1. Al4Ni(001) slab in I4/m, 9.7 Å film: EAM (force field) surface energy 1.22 J/m^2
2. ordered In0.25Al0.75N(11-20) slab in P3m1, 8.0 Å film: r2SCAN+D4 (remark: doubtful: it includes the strain energy of another functional's geometry) surface energy 2.03 J/m^2
3. RhRu(11-20) slab in R-3m, 8.0 Å film: PW91 (remark: doubtful: it includes the strain energy of another functional's geometry) surface energy 2.60 J/m^2
4. Cu4Pt(10-11) slab in R-3m, 4.5 Å film: DFT (PBEsol) surface energy 1.93 J/m^2
5. ordered CoGe0.5Si0.5(100) slab in P2_1, 9.1 Å film: MACE-MPA-0 (machine-learned potential) surface energy 1.43 J/m^2
6. ordered Ga0.5Al0.5(10-10) slab in R-3m, 6.7 Å film: RPBE (remark: doubtful: it includes the strain energy of another functional's geometry) surface energy 0.47 J/m^2
7. LiNa2Te3(100) slab in Cmcm, 14.1 Å film: DFT (PBE) (remark: doubtful: it includes the strain energy of another functional's geometry) surface energy 0.30 J/m^2
8. SrCu2O3 in Cmmm, (100) surface, 9.8 Å film: r2SCAN meta-GGA surface energy 1.03 J/m^2
9. ordered MgS0.5Se0.5(11-20) slab in R3m, 8.3 Å film: r2SCAN meta-GGA (remark: doubtful: it includes the strain energy of another functional's geometry) surface energy 0.57 J/m^2
10. Al4CuRu(11-20) slab in R-3m, 4.1 Å film: vdW-DF2 (remark: doubtful: it includes the strain energy of another functional's geometry) surface energy 1.22 J/m^2
11. titanium(0001) slab in P6/mmm, 3.7 Å film: DFT (PBE) (remark: doubtful: it includes the strain energy of another functional's geometry) surface energy 1.85 J/m^2 [lab value: Ti (phase not stated): mean surface energy = 1.7 J/m² (high temperature, printed temperature unit doubtful)]
12. Mo2WTa2(010) slab in Fmmm, 6.9 Å film: DFT (PBEsol) surface energy 3.07 J/m^2